Computed values

According to SevenNet-0 (machine-learned potential), TiGeN₂O (Cc, #9) (remark: without LO-TO splitting) has a highest optical phonon frequency at Γ of 832 cm-1.
At the PET-OMAD-S (machine-learned potential) level, the V-W-Mo-Ru compound VWMoRu (F4̄3m, #216) (remark: without LO-TO splitting) shows a highest optical phonon frequency at Γ of 239 cm-1.
According to SevenNet-0 (machine-learned potential), CdHgZn2S4 (R3m) has a wavenumber of the lowest-lying optical phonon at the Brillouin zone centre (negative if imaginary) of 28.66 cm-1.
According to r2SCAN meta-GGA, NbV3Pd8 (C2/m) (on the lattice of Ta3NbPd8) has a magnetic moment per atom of 0.41 μ_B/atom.
At the HSE06 hybrid DFT level, sodium gold selenide (Na₃AuSe₂) (R3̄c, #167) (remark: doubtful: it includes the strain energy of another functional's geometry) shows an E_form of -0.98 eV per atom.
At the r2SCAN meta-GGA level, WSi₅C₆ (P3m1, #156) shows an average volume per atom of 10.8 Å^3/atom.
According to SG4, cesium rubidium bromide (CsRbBr₂) (R3̄m, #166) (external pressure of 3 GPa) has an average volume per atom of 37.7 Å^3/atom.
At the PET-OMat-S (machine-learned potential) level, zirconium titanium niobium germanide (ZrTi₂NbGe₂) (P4mm, #99) shows a wavenumber of the lowest-lying optical phonon at the Brillouin zone centre (negative if imaginary) of 110.8 cm-1.
At the DFT (PBEsol) level, strontium molybdenum selenide (SrMoSe₄) (I4₁/a, #88) shows an average volume per atom of 28.6 Å^3/atom.
According to r2SCAN meta-GGA, CsHO (Cmc2₁, #36) (under biaxial strain of -3% in the (001) plane) has a calculated lowest direct bandgap of 4.600 eV.
According to DFT (PBEsol), Cs₂TeI₄ (I4/mmm, #139) has a wavenumber of the lowest-lying optical phonon at the Brillouin zone centre (negative if imaginary) of 13.42 cm-1, an average high-frequency dielectric constant of 4.052 and a long-wavelength refractive index n∞ averaged over polarisation directions of 2.013.
According to r2SCAN+SOC, the V-W compound VW (Fd3̄m, #227) has an average volume per atom of 14.6 Å^3/atom.
At the r2SCAN meta-GGA level, titanium lead silicide (Ti₁₀PbSi) (C2/m, #12) shows an average volume per atom of 17.2 Å^3/atom.
At the rVV10 level, HfMo₃Se₂Te₆ (P3m1, #156) (remark: without LO-TO splitting) shows a highest optical phonon frequency at Γ of 284 cm-1.
According to HSE06 hybrid DFT, Sr2SnO4 (Cmce) (at 5 GPa) (remark: without LO-TO splitting) has a highest optical phonon frequency at Γ of 817 cm-1.
At the HSE06 hybrid DFT level, barium aluminum gallium oxide (Ba₂AlGa₃O₈) (P1, #1) shows an electron effective mass m* of 0.40 mₑ.